| crystal | system | theory | remark | result |
|---|---|---|---|---|
| isolated N⁰–In⁰ atom pair | lowest state found, E(AB) − E(A) − E(B) | scalar-relativistic ωB97M-V | not checked against measurements | interaction energy (0.15 Å apart) 11212.9 eV; interaction energy (0.2 Å apart) 6542.4 eV; interaction energy (0.25 Å apart) 4067.8 eV; interaction energy (0.3 Å apart) 2660.8 eV; interaction energy (0.35 Å apart) 1829.8 eV; interaction energy (0.4 Å apart) 1312.9 eV |
| isolated Be⁰–Mn⁰ atom pair | lowest state found, E(AB) − E(A) − E(B) | scalar-relativistic CCSD(T) | not checked against measurements | interaction energy (0.1 Å apart) 7330.9 eV; interaction energy (0.125 Å apart) 5145.8 eV; interaction energy (0.15 Å apart) 3790.6 eV; interaction energy (0.2 Å apart) 2224.6 eV; interaction energy (0.25 Å apart) 1386.1 eV; interaction energy (0.3 Å apart) 905.2 eV |
| an isolated pair of neutral Tl atoms | lowest electronic state found, relative to the separate atoms | scalar-relativistic MP2 | not checked against measurements | interaction energy (0.9 Å apart) 660.8 eV; interaction energy (1 Å apart) 417.7 eV; interaction energy (1.1 Å apart) 269.8 eV |
| an isolated pair of neutral H and Ar atoms | lowest electronic state found, relative to the separate atoms | scalar-relativistic LDA | not checked against measurements | interaction energy (0.05 Å apart) 3727.1 eV; interaction energy (0.07 Å apart) 2390.8 eV; interaction energy (0.1 Å apart) 1433.2 eV; interaction energy (0.125 Å apart) 1013.9 eV; interaction energy (0.15 Å apart) 753.4 eV; interaction energy (0.2 Å apart) 462.8 eV |
| isolated C⁰–I⁰ atom pair | lowest state found, E(AB) − E(A) − E(B) | scalar-relativistic ωB97M-V | not checked against measurements | interaction energy (0.5 Å apart) 695.0 eV; interaction energy (0.6 Å apart) 400.5 eV; interaction energy (0.7 Å apart) 242.0 eV; interaction energy (0.8 Å apart) 153.6 eV; interaction energy (0.9 Å apart) 100.4 eV; interaction energy (1 Å apart) 65.88 eV |
| an isolated pair of neutral Ar and Ag atoms | lowest electronic state found, relative to the separate atoms | scalar-relativistic ωB97M-V | not checked against measurements | interaction energy (2 Å apart) 2.315 eV; interaction energy (2.2 Å apart) 1.113 eV; interaction energy (2.4 Å apart) 0.549 eV; interaction energy (2.6 Å apart) 0.272 eV; interaction energy (2.8 Å apart) 0.131 eV; interaction energy (3 Å apart) 0.058 eV |
| an isolated pair of neutral H and Ge atoms | lowest electronic state found, relative to the separate atoms | scalar-relativistic Hartree-Fock | not checked against measurements | interaction energy (0.6 Å apart) 43.89 eV; interaction energy (0.7 Å apart) 26.86 eV; interaction energy (0.8 Å apart) 16.18 eV; interaction energy (0.9 Å apart) 9.119 eV; interaction energy (1 Å apart) 4.602 eV; interaction energy (1.1 Å apart) 1.744 eV |
| isolated Kr⁰–Cd⁰ atom pair | lowest state found, E(AB) − E(A) − E(B) | scalar-relativistic ωB97M-V | not checked against measurements | interaction energy (3.5 Å apart) 0.034 eV |